Relaxed structures from a DFT study of CH3C(CH2)N adsorbed on Al/Cu-terminated θ-CuAl2(101)

They can include metastable forms and reference structures, such as a clean host or a free molecule. Learned potentials proposed many of the starting structures, and made any amorphous part.

A slab (Al48C3Cu24H5N), relaxed in rev-vdW-DF2 with the first 30 atoms held:
81
Lattice="12.0884 0 0 -3.0221 11.6434 0 0 0 22.5" pbc="T T F"
Al 3.979 2.763 6
Al 10.023 2.763 6
Al 0.957 6.644 6
Al 7.001 6.644 6
Al -2.065 10.525 6
Al 3.979 10.525 6
Cu 0 1.254 6.348
Cu 6.044 1.254 6.348
Cu 3.022 5.135 6.348
Cu 9.066 5.135 6.348
Cu 0 9.016 6.348
Cu 6.044 9.016 6.348
Al 0.957 3.626 6.696
Al 7.001 3.626 6.696
Al 3.979 7.507 6.696
Al 10.023 7.507 6.696
Al 0.957 11.388 6.696
Al 7.001 11.388 6.696
Al 2.065 1.235 7.896
Al 8.11 1.235 7.896
Al -0.957 5.116 7.896
Al 5.088 5.116 7.896
Al 2.065 8.997 7.896
Al 8.11 8.997 7.896
Cu 3.022 3.607 8.244
Cu 9.066 3.607 8.244
Cu 0 7.488 8.244
Cu 6.044 7.488 8.244
Cu 3.022 11.369 8.244
Cu 9.066 11.369 8.244
Al 5.048 2.073 8.584
Al 11.124 2.095 8.597
Al 8.074 5.939 8.592
Al 2.03 5.964 8.592
Al -0.985 9.846 8.589
Al 5.076 9.847 8.616
Al 6.995 3.551 9.743
Al 10.04 7.445 9.677
Al 0.967 11.338 9.734
Al 7.016 11.363 9.745
Al 0.962 3.585 9.79
Al 3.974 7.436 9.757
Cu 9.044 2.041 10.13
Cu 5.989 5.893 10.126
Cu 3.008 9.804 10.145
Cu 2.974 2.02 10.154
Cu -0.021 5.95 10.174
Cu 9.049 9.811 10.187
Al 7.008 0.507 10.492
Al 3.946 4.35 10.512
Al 10.066 4.354 10.498
Al 0.956 8.286 10.495
Al 6.866 8.293 10.482
Al 0.944 0.446 10.556
Al 5.022 1.959 11.648
Al 8.016 5.7 11.618
Al 11.06 2.004 11.684
Al 2.014 5.891 11.672
Al -0.98 9.682 11.744
Al 5.023 9.834 11.741
Cu 8.836 7.972 11.79
Cu 3.019 0.393 12.042
Cu 9.059 0.464 12.031
Cu 5.997 4.265 12.03
Cu 3.056 8.195 12.033
Cu -0.006 4.344 12.085
Al 1.635 2.509 12.343
Al 7.708 2.546 12.34
Al 4.675 6.38 12.333
Al -1.223 6.551 12.349
Al 1.708 10.323 12.311
Al 7.803 10.458 12.322
N -1.609 8.389 13.084
H -2.378 10.846 13.917
C 9.519 8.699 13.975
C 8.952 10.051 14.038
H 9.307 6.66 14.699
H 8.344 10.232 14.934
C 9.036 7.688 14.979
H 7.946 7.745 15.117
H 9.501 7.916 15.954

A slab (Al48C3Cu24H5N), relaxed in rev-vdW-DF2 with the first 30 atoms held:
81
Lattice="12.0884 0 0 -3.0221 11.6434 0 0 0 22.5" pbc="T T F"
Al 3.979 2.763 6
Al 10.023 2.763 6
Al 0.957 6.644 6
Al 7.001 6.644 6
Al -2.065 10.525 6
Al 3.979 10.525 6
Cu 0 1.254 6.348
Cu 6.044 1.254 6.348
Cu 3.022 5.135 6.348
Cu 9.066 5.135 6.348
Cu 0 9.016 6.348
Cu 6.044 9.016 6.348
Al 0.957 3.626 6.696
Al 7.001 3.626 6.696
Al 3.979 7.507 6.696
Al 10.023 7.507 6.696
Al 0.957 11.388 6.696
Al 7.001 11.388 6.696
Al 2.065 1.235 7.896
Al 8.11 1.235 7.896
Al -0.957 5.116 7.896
Al 5.088 5.116 7.896
Al 2.065 8.997 7.896
Al 8.11 8.997 7.896
Cu 3.022 3.607 8.244
Cu 9.066 3.607 8.244
Cu 0 7.488 8.244
Cu 6.044 7.488 8.244
Cu 3.022 11.369 8.244
Cu 9.066 11.369 8.244
Al 5.066 2.089 8.59
Al 11.127 2.088 8.593
Al 2.054 5.964 8.594
Al 8.081 5.951 8.617
Al 5.073 9.849 8.581
Al -0.965 9.85 8.591
Al 3.989 7.461 9.748
Al 10.022 7.45 9.733
Al 0.972 11.333 9.749
Al 7.012 11.322 9.749
Al 0.967 3.579 9.795
Al 7.001 3.562 9.767
Cu 9.054 2.045 10.137
Cu 0.001 5.921 10.129
Cu 3.016 9.812 10.14
Cu 9.065 9.798 10.145
Cu 3.008 2.049 10.151
Cu 5.991 5.921 10.168
Al 0.985 0.475 10.481
Al 7.009 0.504 10.501
Al 10.032 4.408 10.515
Al 0.99 8.238 10.49
Al 7.041 8.243 10.514
Al 3.803 4.433 10.62
Al 11.091 1.95 11.616
Al 5.041 2.009 11.63
Al 5.081 9.765 11.631
Al 8.109 5.899 11.697
Al -1.002 9.75 11.682
Cu 3.058 0.397 12.021
Cu 9.085 0.432 12.027
Cu 6.039 4.323 12.034
Al 1.848 6.036 12.002
Cu 3.086 8.243 12.03
Cu 9.11 8.185 12.049
Cu -0.042 4.212 12.065
Al 7.7 2.53 12.341
Al -0.968 6.843 12.303
Al 1.688 10.285 12.343
Al 7.729 10.294 12.341
Al 1.638 2.418 12.37
Al 4.649 6.42 12.361
N 0.368 5.91 13.247
C 0.468 5.699 14.643
H 2.519 5.103 14.652
H 10.482 5.298 15.053
C 1.611 5.295 15.23
H -1.13 6.989 15.303
C -0.792 5.945 15.424
H 1.665 5.14 16.307
H -0.652 5.75 16.494

A slab (Al48C3Cu24H5N), relaxed in rev-vdW-DF2 with the first 30 atoms held:
81
Lattice="12.0884 0 0 -3.0221 11.6434 0 0 0 22.5" pbc="T T F"
Al 3.979 2.763 6
Al 10.023 2.763 6
Al 0.957 6.644 6
Al 7.001 6.644 6
Al -2.065 10.525 6
Al 3.979 10.525 6
Cu 0 1.254 6.348
Cu 6.044 1.254 6.348
Cu 3.022 5.135 6.348
Cu 9.066 5.135 6.348
Cu 0 9.016 6.348
Cu 6.044 9.016 6.348
Al 0.957 3.626 6.696
Al 7.001 3.626 6.696
Al 3.979 7.507 6.696
Al 10.023 7.507 6.696
Al 0.957 11.388 6.696
Al 7.001 11.388 6.696
Al 2.065 1.235 7.896
Al 8.11 1.235 7.896
Al -0.957 5.116 7.896
Al 5.088 5.116 7.896
Al 2.065 8.997 7.896
Al 8.11 8.997 7.896
Cu 3.022 3.607 8.244
Cu 9.066 3.607 8.244
Cu 0 7.488 8.244
Cu 6.044 7.488 8.244
Cu 3.022 11.369 8.244
Cu 9.066 11.369 8.244
Al 5.068 2.071 8.582
Al 11.114 2.089 8.584
Al 2.071 5.971 8.616
Al 8.071 5.958 8.589
Al -1.002 9.829 8.605
Al 5.077 9.853 8.577
Al 7.006 3.562 9.733
Al 0.94 11.331 9.731
Al 7.013 11.348 9.743
Al 0.977 3.542 9.766
Al 10.007 7.439 9.759
Al 4.023 7.487 9.758
Cu 9.054 2.044 10.137
Cu -0.04 5.903 10.118
Cu 2.997 9.827 10.106
Cu 3.022 2.014 10.168
Cu 6.022 5.939 10.183
Cu 9.007 9.8 10.161
Al 1.004 0.468 10.523
Al 7.026 0.489 10.498
Al 4.013 4.313 10.499
Al 10.016 4.371 10.504
Al 0.824 8.338 10.455
Al 6.875 8.309 10.578
Al 11.117 1.989 11.635
Al 1.966 5.8 11.597
Al 5.056 1.966 11.683
Al 8.058 5.874 11.651
Al -1.011 9.792 11.733
Cu 2.788 8.087 11.832
Al 4.96 9.884 11.803
Cu 9.119 0.475 12.03
Cu -0.003 4.292 12.031
Cu 6.065 4.268 11.999
Cu 9.055 8.187 12.031
Cu 3.102 0.382 12.083
Al 7.745 2.547 12.335
Al -1.363 6.403 12.327
Al 4.644 6.359 12.292
Al 7.695 10.308 12.339
Al 2.13 10.678 12.346
Al 1.672 2.499 12.352
N 3.572 9.551 13.171
H 5.686 8.048 13.947
C 4.71 7.536 14.017
C 3.561 8.476 13.975
H 1.524 8.804 14.648
H 4.689 6.882 14.899
C 2.431 8.258 14.945
H 2.192 7.191 15.054
H 2.749 8.626 15.937

A slab (Al48C3Cu24H5N), relaxed in rev-vdW-DF2 with the first 30 atoms held:
81
Lattice="12.0884 0 0 -3.0221 11.6434 0 0 0 22.5" pbc="T T F"
Al 3.979 2.763 6
Al 10.023 2.763 6
Al 0.957 6.644 6
Al 7.001 6.644 6
Al -2.065 10.525 6
Al 3.979 10.525 6
Cu 0 1.254 6.348
Cu 6.044 1.254 6.348
Cu 3.022 5.135 6.348
Cu 9.066 5.135 6.348
Cu 0 9.016 6.348
Cu 6.044 9.016 6.348
Al 0.957 3.626 6.696
Al 7.001 3.626 6.696
Al 3.979 7.507 6.696
Al 10.023 7.507 6.696
Al 0.957 11.388 6.696
Al 7.001 11.388 6.696
Al 2.065 1.235 7.896
Al 8.11 1.235 7.896
Al -0.957 5.116 7.896
Al 5.088 5.116 7.896
Al 2.065 8.997 7.896
Al 8.11 8.997 7.896
Cu 3.022 3.607 8.244
Cu 9.066 3.607 8.244
Cu 0 7.488 8.244
Cu 6.044 7.488 8.244
Cu 3.022 11.369 8.244
Cu 9.066 11.369 8.244
Al 5.074 2.095 8.581
Al 11.117 2.079 8.582
Al 2.065 5.97 8.582
Al 8.077 5.961 8.586
Al 5.04 9.825 8.619
Al -0.949 9.858 8.619
Al 0.955 3.575 9.733
Al 10.025 7.433 9.749
Al 7.004 11.328 9.719
Al 7.02 3.558 9.752
Al 4.009 7.438 9.8
Al 1.002 11.366 9.775
Cu 2.993 2.048 10.116
Cu 9.054 2.04 10.125
Cu -0.012 5.929 10.142
Cu 9.033 9.788 10.116
Cu 6.032 5.91 10.15
Cu 2.994 9.795 10.239
Al 7.048 0.421 10.548
Al 0.917 0.533 10.465
Al 4.017 4.318 10.46
Al 10.02 4.386 10.489
Al 0.98 8.236 10.525
Al 6.916 8.28 10.573
Al 5.034 1.939 11.64
Al 11.094 2.041 11.647
Al 2.038 5.799 11.593
Al 8.049 5.866 11.636
Al -1.098 9.783 11.661
Al 5.133 9.818 11.873
Cu 2.946 0.471 11.979
Cu 9.168 0.465 12.016
Cu 6.088 4.233 12.022
Cu 0.002 4.32 12.022
Cu 9.057 8.171 12.013
Cu 3.064 8.053 12.07
Al 7.729 2.483 12.323
Al 1.681 2.578 12.321
Al -1.394 6.381 12.339
Al 7.836 10.366 12.308
Al 4.628 6.165 12.373
Al 1.438 10.267 12.366
N 4.068 9.291 13.299
C 3.406 9.951 14.205
H 1.649 8.728 14.35
C 1.954 9.787 14.302
H 5.112 11.155 14.776
H 6.537 0.295 15.019
H 1.45 10.378 15.076
C 4.069 10.986 15.073
H 4.038 10.66 16.126

A slab (Al48C3Cu24H5N), relaxed in rev-vdW-DF2 with the first 30 atoms held:
81
Lattice="12.0884 0 0 -3.0221 11.6434 0 0 0 22.5" pbc="T T F"
Al 3.979 2.763 6
Al 10.023 2.763 6
Al 0.957 6.644 6
Al 7.001 6.644 6
Al -2.065 10.525 6
Al 3.979 10.525 6
Cu 0 1.254 6.348
Cu 6.044 1.254 6.348
Cu 3.022 5.135 6.348
Cu 9.066 5.135 6.348
Cu 0 9.016 6.348
Cu 6.044 9.016 6.348
Al 0.957 3.626 6.696
Al 7.001 3.626 6.696
Al 3.979 7.507 6.696
Al 10.023 7.507 6.696
Al 0.957 11.388 6.696
Al 7.001 11.388 6.696
Al 2.065 1.235 7.896
Al 8.11 1.235 7.896
Al -0.957 5.116 7.896
Al 5.088 5.116 7.896
Al 2.065 8.997 7.896
Al 8.11 8.997 7.896
Cu 3.022 3.607 8.244
Cu 9.066 3.607 8.244
Cu 0 7.488 8.244
Cu 6.044 7.488 8.244
Cu 3.022 11.369 8.244
Cu 9.066 11.369 8.244
Al 5.087 2.099 8.592
Al 11.089 2.079 8.592
Al 2.039 5.96 8.579
Al 8.096 5.983 8.588
Al -0.979 9.835 8.622
Al 5.053 9.829 8.579
Al 0.954 3.572 9.743
Al 7.013 3.618 9.741
Al 3.993 7.438 9.719
Al 7.015 11.305 9.701
Al 10.026 7.453 9.766
Al 0.982 11.33 9.764
Cu 2.987 2.04 10.12
Cu -0.022 5.93 10.144
Cu 9.025 2.079 10.202
Cu 6.031 5.94 10.15
Cu 3.044 9.812 10.211
Cu 9.028 9.799 10.17
Al 7.036 0.49 10.428
Al 0.983 0.468 10.509
Al 3.994 4.385 10.479
Al 10.028 4.388 10.513
Al 0.946 8.276 10.544
Al 6.945 8.271 10.496
Al 5.003 2.008 11.569
Al 11.141 2.019 11.586
Al 2.019 5.839 11.63
Al 8.055 5.849 11.668
Al -0.982 9.762 11.712
Cu 9.213 0.397 11.923
Cu 3.061 0.407 12.013
Cu 0.031 4.309 12.033
Cu 6.062 4.307 12.021
Cu 3.034 8.101 11.952
Cu 9.057 8.173 12.047
Al 4.698 10.021 12.249
Al 1.69 2.513 12.331
Al -1.372 6.394 12.337
Al 4.701 6.389 12.349
Al 7.555 2.404 12.357
Al 7.609 10.162 12.376
Al 1.884 10.47 12.425
N 3.444 10.922 13.467
H 8.729 0.668 14.093
C 7.779 1.229 14.142
C 6.587 0.394 14.163
H 4.483 0.449 14.711
H 5.354 2.002 14.941
H 7.826 1.981 14.943
C 5.441 0.906 14.997
H 5.647 0.648 16.05
